At the DFT (PBEsol) level, intermetallic FeIr2Al4 (space group I4/mmm, #139) (on the lattice of FeCo2Al4) shows a density of states within about 0.2 eV of the Fermi energy of 0.241 states/eV per atom, a Hill-averaged shear modulus GH of 150.2 GPa, a VRH-averaged elastic modulus E of 386.4 GPa, an elastic tensor component C11 of 450.4 GPa, an elastic tensor component C12 of 215.2 GPa and an elastic tensor component C13 of 219.3 GPa.
According to HSE06 hybrid DFT, intermetallic ZrTaTi6 (space group Amm2, #38) has a density of states within about 0.2 eV of the Fermi energy of 0.612 states/eV per atom.
At the r2SCAN meta-GGA level, δ-Al3Ni2 (space group P-3m1) shows a density of states within about 0.2 eV of the Fermi energy of 0.237 states/eV per atom.
According to optPBE-vdW, ordered PbGe0.75Sn0.25 (space group Cmm2, #35) (+2% biaxial strain in the (100) plane) has a density of states within about 0.2 eV of the Fermi energy of 0.318 states/eV per atom.
According to rSCAN, C40 NbSi2 has a density of states within about 0.2 eV of the Fermi energy of 0.353 states/eV per atom.
At the SCAN+rVV10 level, Ag2Cd2InGa (space group Pm) (+3.6% biaxial strain in the (001) plane) shows a density of states within about 0.2 eV of the Fermi energy of 0.326 states/eV per atom.
According to BLYP, Fe5Mn3 (space group I4/mmm) has a density of states within about 0.2 eV of the Fermi energy of 1.226 states/eV per atom, a spin polarisation near the Fermi level of 45.98 % and a maximum spin magnetic moment on a single atom of 2.348 μB.
According to DFT (PBEsol), iron cobalt boride (FeCoB2) (space group Amm2, #38) (+3% biaxial strain in the (100) plane, other dimensions held) has a density of states within about 0.2 eV of the Fermi energy of 0.683 states/eV per atom, a mean Fermi velocity ⟨vF⟩ of 2.017 10⁵ m/s, a spin polarisation near the Fermi level of -33.43 % and an average in-plane stress (tensile positive) of 17.66 GPa.
According to DFT-LDA, nickel carbide (Ni3C) (space group P6322, #182) (+2.25% biaxial strain in the (10-10) plane, other dimensions held) has a density of states within about 0.2 eV of the Fermi energy of 0.663 states/eV per atom.
At the SCAN level, palladium cobalt nickel germanide (Pd2CoNiGe2) (space group P-4m2, #115) shows a density of states within about 0.2 eV of the Fermi energy of 0.388 states/eV per atom.
According to SCAN, molybdenum iridium oxide (Mo2IrO6) (space group P-3m1, #164) (at 10 GPa) (remark: not the ground state) has a density of states within about 0.2 eV of the Fermi energy of 0.188 states/eV per atom, a spin polarisation near the Fermi level of -21.97 % and a maximum spin magnetic moment on a single atom of 1.756 μB.
At the r2SCAN meta-GGA level, scandium copper carbide (Sc2CuC2) (space group C2/m, #12) (-2% uniaxial strain along [001]) shows a density of states within about 0.2 eV of the Fermi energy of 0.337 states/eV per atom, a strain energy of 1.619 meV per atom and a uniaxial stress σ (positive in tension) of -1.717 GPa.
At the mBEEF level, intermetallic MgLaNi2Bi2 (space group P-3m1, #164) shows a density of states within about 0.2 eV of the Fermi energy of 0.539 states/eV per atom.
According to N12, MnCo4Ni (space group P2/m) has a density of states within about 0.2 eV of the Fermi energy of 1.170 states/eV per atom, a spin polarisation near the Fermi level of -46.69 % and a maximum spin magnetic moment on a single atom of 2.968 μB.
At the r2SCAN+rVV10 level, lanthanum cobalt arsenide (LaCoAs) (space group I41md, #109) (remark: doubtful: a missing or small moment may come from starting with too little spin, or none) shows a density of states within about 0.2 eV of the Fermi energy of 0.983 states/eV per atom.
At the vdW-DF-cx level, intermetallic Co3CuAl4 (space group Pmmm, #47) (on the lattice of Rh3CuAl4) shows a density of states within about 0.2 eV of the Fermi energy of 0.579 states/eV per atom, a spin polarisation near the Fermi level of 6.80 % and a maximum spin magnetic moment on a single atom of 0.405 μB.